DFT results

formula, symmetry, method, remark, electron effective mass [m_e]
LiBaSb, P4/nmm, r²SCAN, doubtful, 0.58
MgCdZn₂TeS₃, "Cm, monoclinic", LDA, -, 0.15
Ir₄BiSb₃P₄, "P1, triclinic", HSE, -, 0.36
KNaLi₂Be₄SbP₃, "Cm, monoclinic", r²SCAN, -, 0.70
CdBe6S7, R3m, GGA-PBEsol, -, 0.40
CdSnZn2Te4, I-4, HSE, -, 0.22
KLiZnTe₂, "I4̄m2, tetragonal", SOGGA, -, 0.16
ScCd₂BiO₆, "R3, rhombohedral", mBEEF, -, 0.30